At the MACE-MPA-0 (machine-learned potential) level, WAl4 (I4/m) (remark: doubtful: the cell is unstable against strain in DFT) shows a shear modulus (Hill average) of 94.90 GPa, a Young's modulus (Hill average) of 238.9 GPa, an elastic constant C11 of 266.7 GPa, an elastic constant C12 of 110.7 GPa, an elastic constant C13 of 125.7 GPa and an elastic constant C33 of 228.8 GPa. According to SevenNet-0 (machine-learned potential), Co3GeO4 (I-42m) has a shear modulus (Hill average) of 14.39 GPa, a Young's modulus (Hill average) of 41.26 GPa, an elastic constant C11 of 123.6 GPa, an elastic constant C12 of 94.84 GPa, an elastic constant C13 of 90.58 GPa and an elastic constant C33 of 130.6 GPa.